Simulation summary

CuAl2 (I4/mmm) by r²SCAN -> E_form -0.09 eV atom⁻¹; vs expt.: CuAl2 (I4/mcm): formation enthalpy -9.75 kcal/mol (298 K)
YAcCu2Ge2 (P-3m1) by r²SCAN -> 3d orbital population per Cu atom (occupied states) 9.7, centroid of the occupied Cu 3d PDOS (EF = 0) -3.38 eV, 4s orbital population per Ge atom (occupied states) 1.4, centroid of the occupied Ge 4s PDOS (EF = 0) -8.78 eV, 4p orbital population per Ge atom (occupied states) 3.4, centroid of the occupied Ge 4p PDOS (EF = 0) -2.53 eV
C19H16N2 (#2) by r2SCAN+rVV10 -> formation energy relative to the convex hull 135 meV/atom, atomization energy per atom 5.26 eV atom⁻¹, density 1.35 g/cm^3
SrPbO2H2Br2 (#8) by r²SCAN -> stiffness matrix element C44 13.0 GPa, stiffness matrix element C55 13.7 GPa, stiffness matrix element C66 10.2 GPa, stiffness matrix element C15 -7.2 GPa, stiffness matrix element C25 -2.9 GPa, stiffness matrix element C35 -3.1 GPa